DFT-r2SCAN predicts that Mg3MnScN4 (space group P2_1/m, No. 11) has a net spin moment of 0.00 μ_B/atom.

r2SCAN+rVV10 gives RhZn3As3 (space group P21) a net spin moment of 0.00 μ_B/atom.

DFT-r2SCAN gives ThAu2P2 (space group P-3m1, No. 164) a net spin moment of 0.00 μ_B/atom.

DFT-r2SCAN gives ZrTa4Mn5 (space group R-3m, No. 166) a net spin moment of 0.00 μ_B/atom.

r2SCAN+rVV10 gives Co3MnSe4 (space group Cm) a net spin moment of 0.00 μ_B/atom.

r2SCAN+rVV10 gives Bi3InTe6 (space group Pm, No. 6) a net spin moment of 0.00 μ_B/atom.

SCAN gives BaSrCa2Si2 (space group Pmn2_1, No. 31) a net spin moment of 0.00 μ_B/atom.

DFT-HSE06 gives Ba(VO)2F8·H2O (space group Fdd2, No. 43) a net spin moment of 0.00 μ_B/atom.

r2SCAN+rVV10 predicts that Ti3AlP4 (space group Pm, No. 6) has a net spin moment of 0.00 μ_B/atom.

r2SCAN+rVV10 predicts that Rb2HgP (space group P6_3/mmc, No. 194) has a net spin moment of 0.00 μ_B/atom.

r2SCAN+U predicts that Cu2MnTiO6 (space group P2/m, No. 10) (remark: the magnetic order is undecided) has a net spin moment of 0.00 μ_B/atom.

DFT-r2SCAN predicts that Pr2Cd6O8(O2) (space group C2/m) (remark: 4f moments left out) has a net spin moment of 0.00 μ_B/atom.

r2SCAN+U predicts that PtVO2 (space group Pm, No. 6) (remark: the magnetic order is undecided) has a net spin moment of 0.23 μ_B/atom.

r2SCAN+rVV10 gives Ga2SiTe5 (space group Imm2, No. 44) a net spin moment of 0.00 μ_B/atom.

DFT-r2SCAN predicts that CaAl2HfO6 (space group Pmn2_1, No. 31) has a net spin moment of 0.00 μ_B/atom.

DFT-r2SCAN predicts that Ni3Pt4 (space group I4/mmm, No. 139) has a net spin moment of 0.54 μ_B/atom.